crystal & theory & remark & result \\
\hline
non-crystalline Si-Mg-O-N (cation ratio Si:Mg = 71:29, N/(N+O) = 0.66) & r²SCAN+rVV10 & a learned potential made the glass; this method failed its lab check; its conductivities tend to be low & Allen-Feldman thermal conductivity (100 K) 0.504 W/(m K); Allen-Feldman thermal conductivity (150 K) 0.791 W/(m K); Allen-Feldman thermal conductivity (200 K) 1.01 W/(m K); Allen-Feldman thermal conductivity (250 K) 1.16 W/(m K); Allen-Feldman thermal conductivity (400 K) 1.43 W/(m K); Allen-Feldman thermal conductivity (500 K) 1.52 W/(m K) \\
non-crystalline SnGaZnO$_{x}$ (Sn:Ga:Zn = 71:16:13) & r²SCAN+rVV10 & a learned potential made the glass; this method failed its lab check; its conductivities tend to be low & Allen-Feldman thermal conductivity (600 K) 0.920 W/(m K) \\
non-crystalline Ge–Te–Se–S (32 at.% Ge, 50 at.% Te, 13 at.% Se and 5 at.% S) & r²SCAN+rVV10 & a learned potential made the glass; this method failed its lab check; its conductivities tend to be low & Allen-Feldman thermal conductivity (100 K) 0.120 W/(m K); Allen-Feldman thermal conductivity (150 K) 0.125 W/(m K); Allen-Feldman thermal conductivity (200 K) 0.127 W/(m K); Allen-Feldman thermal conductivity (250 K) 0.128 W/(m K); Allen-Feldman thermal conductivity (400 K) 0.129 W/(m K); Allen-Feldman thermal conductivity (500 K) 0.129 W/(m K) \\
non-crystalline TaBiTiO$_{x}$ (Ta:Bi:Ti = 50:30:20) & r²SCAN+rVV10 & a learned potential made the glass; this method failed its lab check; its conductivities tend to be low & Allen-Feldman thermal conductivity (100 K) 0.330 W/(m K); Allen-Feldman thermal conductivity (150 K) 0.453 W/(m K); Allen-Feldman thermal conductivity (200 K) 0.546 W/(m K); Allen-Feldman thermal conductivity (250 K) 0.614 W/(m K); Allen-Feldman thermal conductivity (400 K) 0.729 W/(m K); Allen-Feldman thermal conductivity (500 K) 0.766 W/(m K) \\